Formula & Symmetry & System & Functional & Result \\
\hline
Be1 S2 Zn1 & R3m & N_S & the study of a defect (r²SCAN, against HSE06's band edges, with one trapped carrier's self-interaction removed) & defect's formation energy in mid-gap, under the growth that favours it 1.09 eV; defect's formation energy in mid-gap on its cheapest site, under the growth that favours it 1.09 eV \\
Sb3AsS6 & Pmc21 & Ga on Sb's site & the study of a defect (r²SCAN+rVV10, against HSE06's band edges) & defect's formation energy in mid-gap, under the growth that favours it 0.74 eV \\
Ag1 As1 S1 & Pnma & Asᵢ & the study of a defect (r²SCAN, against HSE06's band edges) & defect's formation energy in mid-gap, under the growth that favours it 1.66 eV; interstitial's formation energy in mid-gap, from its element 1.66 eV \\
ordered Ga₁.₇₅Al₀.₂₅O₃ & P1̄ & Niᵢ & the study of a defect (r²SCAN, against HSE06's band edges) & defect's formation energy in mid-gap, under the growth that favours it 2.28 eV; interstitial's formation energy in mid-gap, from its element 2.28 eV \\
K2SrTh2Mo6O24 & P-1 & Sb on Th's site & the study of a defect (r²SCAN, against HSE06's band edges) & defect's formation energy in mid-gap, under the growth that favours it 1.04 eV \\
Cu2CdGeTe3Se & Cm & interstitial F & the study of a defect (r²SCAN+rVV10, against HSE06's band edges) & defect's formation energy in mid-gap, under the growth that favours it 0.99 eV; interstitial's formation energy in mid-gap, from its element -2.36 eV \\
Be1 S4 Zn3 & R3m & Sn_S & the study of a defect (r²SCAN, against HSE06's band edges) & defect's formation energy in mid-gap, under the growth that favours it 2.93 eV \\
N4 W1 Zn3 & Pmn2₁ & Cu_Zn & the study of a defect (r²SCAN, against HSE06's band edges, with one trapped carrier's self-interaction removed) & defect's formation energy in mid-gap, under the growth that favours it 2.07 eV; defect's formation energy in mid-gap on its cheapest site, under the growth that favours it 2.07 eV \\
As2 Cu1 In3 Se2 & P4̄m2 & Feᵢ & the study of a defect (r²SCAN+rVV10, against HSE06's band edges) & defect's formation energy in mid-gap, under the growth that favours it 1.59 eV; interstitial's formation energy in mid-gap, from its element 1.57 eV \\
copper aluminium ditelluride & I4̄2d & P_Te & the study of a defect (r²SCAN, against HSE06's band edges) & defect's formation energy in mid-gap, under the growth that favours it 0.10 eV \\
wurtzite-derived Zn₂PN₃ & - & Ga_Zn & the study of a defect (r²SCAN, against HSE06's band edges, with one trapped carrier's self-interaction removed) & defect's formation energy in mid-gap, under the growth that favours it 0.80 eV \\
Ga7AlAs8 & F-43m & Co on Al's site & the study of a defect (r²SCAN, against HSE06's band edges) & defect's formation energy in mid-gap, under the growth that favours it 0.86 eV; defect's formation energy in mid-gap on its cheapest site, under the growth that favours it 0.86 eV \\